Calculated properties

monoclinic Ca2AsN3 in C2/m, #12; r2SCAN+rVV10; total magnetic moment per atom 0.0 μB/atom
rhombohedral ScTi3O6 in R3, #146; DFT-r2SCAN (remark: the magnetic order is undecided); total magnetic moment per atom 0.3 μB/atom
tetragonal HgInGaTe4 in I-4, #82; r2SCAN+rVV10; total magnetic moment per atom 0.0 μB/atom
TbHf2B6 in P6/mmm; DFT-PBE (remark: 4f moments left out); total magnetic moment per atom 0.0 μB/atom
tetragonal La4RhGe2 in I-42d, #122; DFT-r2SCAN; total magnetic moment per atom 0.0 μB/atom
Gd2SiO4Te in Pbcm; DFT-r2SCAN; total magnetic moment per atom 0.0 μB/atom
orthorhombic BaV2O6 (barium metavanadate) in C222, #21; DFT-r2SCAN; total magnetic moment per atom 0.0 μB/atom
ScHfFe4 in F-43m; DFT-r2SCAN; total magnetic moment per atom 1.2 μB/atom
monoclinic Sb2O3 (diantimony trioxide) in P21/m, #11; r2SCAN+rVV10; total magnetic moment per atom 0.0 μB/atom
delta-LiV2O5 in Cmcm; DFT-r2SCAN; total magnetic moment per atom 0.0 μB/atom
cubic TmPt2Sn in Fm-3m, #225; DFT-PBE (remark: 4f moments left out); total magnetic moment per atom 0.0 μB/atom
rhombohedral VWC2 in R3m, #160; DFT-PBE; total magnetic moment per atom 0.0 μB/atom
tetragonal CsFe3F10 in P4/mmm, #123; r2SCAN+U; total magnetic moment per atom 0.0 μB/atom
trigonal Th2N2S in P-3m1, #164; DFT-r2SCAN; total magnetic moment per atom 0.0 μB/atom
rhombohedral Ca3FeRhO6 in R-3c, #167; DFT-r2SCAN; total magnetic moment per atom 0.0 μB/atom
rhombohedral MgPb in R-3m, #166; DFT-r2SCAN; total magnetic moment per atom 0.0 μB/atom